formula & space group & case & theory & result \\
\hline
ordered Ta$_{2.5}$Nb$_{0.5}$Sb & #115 & under biaxial strain of +2% in the (001) plane, other dimensions fixed & PET-OMAD-S (machine-learned potential) & elastic strain energy 18.58 meV per atom; mean in-plane normal stress in the tension-positive convention 7.915 GPa \\
trigonal Te & - & biaxial ε$_∥$ = -2.25%, (0001) plane & PET-OMat-S+D3(BJ) (machine-learned potential) & elastic strain energy 0.827 meV per atom; mean in-plane normal stress in the tension-positive convention -0.202 GPa \\
Pb$_4$Sn$_3$Se$_7$ & #166 & biaxial ε$_∥$ = -1%, (0001) plane & MACE-MPA-0 (machine-learned potential) & elastic strain energy 0.991 meV per atom; mean in-plane normal stress in the tension-positive convention -0.545 GPa \\
In$_2$AlAs$_2$Sb & #44 & -1.2% strain applied along the [001] axis & DFT-PBE & elastic strain energy 0.625 meV per atom; uniaxial tensile stress (negative in compression) -0.553 GPa \\
ordered W$_{0.5}$Mo$_{0.5}$O$_3$ & #51 & biaxial ε$_∥$ = -1%, (100) plane & PET-OMat-S (machine-learned potential) & elastic strain energy 3.790 meV per atom; mean in-plane normal stress in the tension-positive convention -4.408 GPa \\
CuAlCr$_4$S$_8$ & #216 & biaxial ε$_∥$ = -0.5%, (111) plane & MACE-MPA-0 (machine-learned potential) & elastic strain energy 0.453 meV per atom; mean in-plane normal stress in the tension-positive convention -0.829 GPa \\
MgCo$_6$Ge$_6$ & #191 & biaxial ε$_∥$ = +1.5%, (0001) plane & PET-OMAD-S (machine-learned potential) & elastic strain energy 5.805 meV per atom; mean in-plane normal stress in the tension-positive convention 4.756 GPa \\
Mg2SiO4 & Fd-3m & +2% uniaxial strain along [001], other dimensions held & PET-OMAD-S+D3(BJ) (machine-learned potential) & elastic strain energy 3.651 meV per atom; uniaxial tensile stress (negative in compression) 6.123 GPa \\
ordered Si$_{0.0625}$Ge$_{0.9375}$ & #156 & biaxial ε$_∥$ = -1%, (0001) plane & Tersoff (force field) & elastic strain energy 2.673 meV per atom; mean in-plane normal stress in the tension-positive convention -1.933 GPa \\
CoNiAl & #156 & biaxial ε$_∥$ = -0.75%, (10$\bar{1}$0) plane & EAM (force field) & elastic strain energy 1.150 meV per atom; mean in-plane normal stress in the tension-positive convention -2.119 GPa \\
Mn2IrCoGe2 & P-6m2 & +1% biaxial strain in the (0001) plane & MACE-MPA-0 (machine-learned potential) & elastic strain energy 3.424 meV per atom; mean in-plane normal stress in the tension-positive convention 3.948 GPa \\
anti-CdCl2-type Cs$_2$O & - & under biaxial strain of -3.6% in the (0001) plane, other dimensions fixed & DFT-PBE & elastic strain energy 8.921 meV per atom; mean in-plane normal stress in the tension-positive convention -1.145 GPa \\